Simulation summary

crystal  symmetry  method  remark  result
Y2PtAuIn4  No. 38  r²SCAN  -  bare plasma frequency ω_pl 3.49 eV; root-mean-square Fermi velocity 6.52 ×10⁵ m/s; ρλ 27.9 ×10⁻¹⁶ Ω m²; minimum plasma energy ħω_p 2.99 eV; maximum Drude plasma frequency 4.05 eV; ρλ product along the best axis 20.9 ×10⁻¹⁶ Ω m²
NaAlNpO5  No. 15  r2SCAN+U  -  net magnetic moment μ 0.00 μB per atom
TlMn(SO4)2  No. 2  r2SCAN+U  -  energy above the ground-state hull 0.0 meV atom⁻¹; crystal density 4.48 g/cm³; ΔE_f with SOC -1.625 eV/atom
YMg2AgAu4  No. 166  r²SCAN  -  principal EFG component V_zz at the Y site -2.11 ×10²¹ V/m²; EFG asymmetry parameter η at the Y site 0.00; principal EFG component V_zz at the Mg site 1.62 ×10²¹ V/m²; EFG asymmetry parameter η at the Mg site 0.00; Mg NQCC (absolute value) 7.81 MHz; highest nuclear quadrupole resonance frequency of magnesium 2.34 MHz
CaNi3Al2  No. 191  r²SCAN  -  elastic modulus c11 193 GPa; elastic modulus c12 56.1 GPa; elastic modulus c13 77.9 GPa; elastic modulus c33 243 GPa; elastic modulus c44 75.9 GPa
Fe4OF7  No. 36  r2SCAN+U  -  shortest Fe–O bond length 1.82 Å; shortest Fe–F bond length 1.98 Å
LaMgPd6  No. 123  r²SCAN  -  E_form -0.62 eV/atom
U2NpN6  No. 12  r²SCAN  -  shortest Np–N bond length 2.11 Å; shortest U–N bond length 2.19 Å
Sr2O(SO4)  No. 12  r²SCAN  elastically unstable  elastic modulus c11 82.4 GPa; elastic modulus c12 39.0 GPa; elastic modulus c13 21.9 GPa; elastic modulus c22 86.0 GPa; elastic modulus c23 14.6 GPa; elastic modulus c33 68.1 GPa
PbPtF6  No. 166  r2SCAN shifted to the HSE06 gap + SOC  -  n(E ⊥ c) at 589 nm 1.82; refractive index at 589 nm for light polarized along c 1.90
K4IrO4  No. 12  r2SCAN shifted to the HSE06 gap  -  calculated absorption onset relative to the band gap 0.09 eV; direct absorption onset at α = 10 μm⁻¹ 4.09 eV; direct optical absorption coefficient α at λ = 589 nm 0.00 per μm; ideal solar conversion efficiency of a 0.5 micron thick PV cell without phonon-assisted absorption 4.5 %
BaAgGa  No. 12  r²SCAN  -  Im ε_inter at ħω = 3 eV 9.5; Im ε_inter at ħω = 5 eV 5.3